Simulation summary

Calculations on Ti2TaHfSi4 (Pmmm) (+2% biaxial strain in the (001) plane) with SCAN yield a density of states within about 0.2 eV of the Fermi level of 0.519 states/eV per atom.
With PBE, we obtain for RuNiAl2 (P4/mmm) (+3.6% uniaxial strain along [001], other dimensions held) (remark: doubtful: it includes the strain energy of another functional's geometry) an energy relative to the unstrained cell of -12.82 meV/atom.